First-principles data

tetragonal In₇BiAg₁₆B₈S₃₂ [I4̄, No. 82]
functional: HSE06
formation energy: -0.4 eV per atom